First-principles data

PtAuCuIn (I-4m2, tetragonal), (100) surface plane, 4.0 Å thin film / r2SCAN+SOC / surface formation energy: 1.15 J m-2